Computed values

Q: What does r²SCAN give for SrNiIO6 in C2, No. 5?
A: The absolute difference between majority- and minority-spin VBM energies is 0.64 eV and the CBM offset between the two spin channels is 1.02 eV.